Simulation summary

non-crystalline In–Ga–Zn oxide with [In]:[Ga]:[Zn] = 2:2:1, In atom (bonded to 5 O; 2.69 Å from the defect) at interstitial H (charge +1; as a hydroxyl; nearest metals Zn at 2.4 Å, In at 2.6 Å, In at 2.7 Å, Zn at 2.8 Å and Ga at 2.9 Å); DFT-r2SCAN (remark: such values missed their lab check, which had only other elements; a learned potential made the glass); quadrupole coupling C_Q of ¹¹⁵In -155 MHz; field-gradient asymmetry η 0.46
amorphous SiO₂ with 4.1×10¹⁴ OH/cm², reaction [CH3O3S]* + Hf(NMe2)4 → NMe2* + [CH3O3S]Hf(NMe2)3 (Hf(NMe2)4 = tetrakis(dimethylamido)hafnium) at a full inhibitor layer of methanesulfonic acid (bound by MeSO3H + OH* → CH3SO3* + H2O; 3.4 per nm²), 1.45 nm² of surface per supercell; r2SCAN+rVV10 (remark: not checked against measurements; one patch of a glass that a learned potential made; the slab has a lower form); reaction energy (from the separated reactants to the adsorbed products) -1.58 eV
AlN(0001) with three NH₂ and one NH₃ per four surface Al atoms, (2,4-dimethylpentadienyl)(ethylcyclopentadienyl)ruthenium adsorbed, 1.00 nm² of surface per supercell; optB88-vdW//r2SCAN+rVV10 (remark: not checked against measurements; crowded by its periodic images; the polar slab has an unscreened field); molecular adsorption energy (negative if bound) -0.98 eV
gas-phase reaction SiHCl3 → SiHCl2 + Cl; CCSD(T)//PBE0-D3(BJ); bond dissociation enthalpy at 298 K 457.2 kJ/mol
gaseous ZrCpH3; PBE0-D3(BJ); shortest Zr-C distance (centre to ligand) 2.468 Å; longest Zr-C distance (centre to ligand) 2.480 Å; Zr-H distance (centre to ligand) 1.865 Å; intrinsic atomic orbital charge on the central Zr 1.16 e; Bader charge on the central Zr 2.10 e
Rh [Fm3̄m, cubic], suspended (100)-oriented film, 0.76 nm in thickness,, thickness: 4 atomic layers, top-side adsorbate: ordered N at 6.9 atoms/nm², temperature: 300 K, transport direction: [011]; DFT-r2SCAN (remark: not checked against measurements; for the clean film: magnetic here, unlike the bulk, perhaps spuriously; for the clean film: functionals differ widely on its moments); ratio to the clean film's ballistic conductance (along the same crystal direction) 0.725
Zn/Nb co-doped zinc-blende GaN (25% Zn and 12.5% Nb, as fractions of cation sites), zero pressure, one Ga₃₀Zn₁₂Nb₆N₄₈ SQS; r2SCAN+rVV10; mean Bader charge of Ga 1.64 e; mean Bader charge of Nb 2.33 e; mean Bader charge of Zn 1.11 e; mean Bader charge of N -1.60 e
the gas-phase dissociative ionization e⁻ + HNSi → NH + Si⁺ + 2 e⁻, parent molecule: iminosilylene; ωB97M-V//ωB97X-D3(BJ) (remark: not checked against measurements); thermochemical threshold energy at 0 K 14.50 eV
Al₃Zr₄ [P6/mmm, hexagonal], V_Zr; r2SCAN + transition-state theory with r2SCAN vibrations (remark: this method missed its lab check on diffusion in compounds; a lower path may exist; uses lower magnetic states in which it wasn't relaxed); log10 of the defect's own diffusion coefficient in cm²/s at 300 °C (in the basal plane) -27.4
half-Heusler MgCuBi [F-43m], r2SCAN structure; LAK; product ρλ of resistivity and mean free path (constant mean free path) 33.0 ×10⁻¹⁶ Ω m²
bond cleavage in gaseous VOF₃⁻ yielding VF₃⁻ and a neutral O atom; ωB97M-V//ωB97X-D3(BJ) (remark: not checked against measurements; unsure, as CCSD(T) disagrees); dissociation energy at 0 K 6.34 eV
amorphous InGaZnO₄, O atom (of a hydroxyl; neighbours Zn at 1.92 Å (which has 3 O), Zn at 2.15 Å (5 O), In at 2.18 Å (7 O); H at 0.989 Å; 0.99 Å from the defect) at interstitial H (charge -1; as a hydroxyl; nearest metals Zn at 2.5 Å, Zn at 2.6 Å, In at 2.6 Å, In at 2.8 Å and Ga at 2.9 Å); r2SCAN ΔSCF (remark: a learned potential made the glass; metals trap two of the electrons, and in HSE06 such forms are almost never as stable as charge +1; includes a lasting rearrangement of the glass; without the cell's charged background, about 0.2 eV higher per unit of positive charge); core-level O 1s binding-energy shift (relative to its element's mean in the defect-free film) 0.65 eV
(Sr, H) co-doped rutile TiO₂ (1 Ti-site Sr and 2 interstitial H in 8 f.u.), minimum-energy configuration among those examined, no residual stress, sp. gr. Cm; DD-PBE0 on r2SCAN+rVV10 geometries (remark: not checked against measurements; the rutile cell is partly reconstructed); calculated band gap 4.20 eV
electron-induced dipolar dissociation of gaseous CBrI₂ into I⁻ and CBrI⁺; ωB97M-V//ωB97X-D3(BJ) (remark: not checked against measurements); thermochemical threshold energy at 0 K 7.31 eV
non-crystalline In–Ga–Zn oxide with [In]:[Ga]:[Zn] = 5:1:6, O atom (neighbours Zn at 2.00 Å (which has 5 O), In at 2.16 Å (6 O), In at 2.20 Å (6 O), In at 2.21 Å (6 O); 3.61 Å from the defect) at an O vacancy holding one H (charge -1; as H on metal; the missing O was bonded to 4 In; nearest metals In at 1.7 Å, In at 2.2 Å, In at 2.3 Å, In at 2.6 Å and In at 3.7 Å); DFT-r2SCAN (remark: not checked against measurements; a learned potential made the glass; it may ionize in a larger cell; metals trap two of the electrons, and in HSE06 such forms are almost never as stable as charge +1; without the cell's charged background, about 0.2 eV higher per unit of positive charge; with the core hole its sign may differ); initial-state O 1s binding-energy shift (relative to its element's mean in the defect-free film) -0.45 eV; initial-state O 1s binding-energy shift (relative to the same atom without the defect) -0.48 eV
coherent interface of Al(111) with Ti-terminated TiN(111), 1:1 coincidence cell, rotation angle 0°, TiN strained by -5.6% and -5.6%; DFT-PBEsol (remark: the same calculation in r2SCAN missed its lab check; an idealized interface; the partner is strained, as a thick film wouldn't be; its electronic or magnetic state is unsure); work of adhesion 4.28 J/m²